Computed values

| Compound | Symmetry | Functional | Result |
|---|---|---|---|
| Li2OsNbO6 | Pnn2 | r²SCAN | net magnetic moment μ 0.00 μB per atom |
| BaFe2S3 | Cmcm | HSE06 | calculated direct band gap 2.27 eV |
| ThTl2F6 | P-62m, no. 189 | r²SCAN | V/N 17.4 Å³/atom |
| Bi2AgKO4 | C2, no. 5 | r²SCAN | theoretical density 7.39 g cm⁻³; decomposition energy (negative if stable) 65 meV atom⁻¹; cohesive energy (E_coh) 3.58 eV per atom |
| Lu2RbF7 | Cmmm, no. 65 | r2SCAN+rVV10 | V/N 16.1 Å³/atom |
| iron thiosilicate | Fd-3m, no. 227 | PBE | net magnetic moment μ 0.00 μB per atom |
| AgMn2LiAs2 | P4/nmm, no. 129 | HSE06 | V/N 19.4 Å³/atom |
| CsGa4As3Se2 | P-4m2 | HSE06 | calculated band gap 1.53 eV |